Calculated properties

compound & space group & functional & calculated band gap [eV] \\
\hline
Sc4InAlN6 & C2/m & PBE0 & 2.69 \\
MgHgCd2Te4 & I-4 & HSE06 & 1.58 \\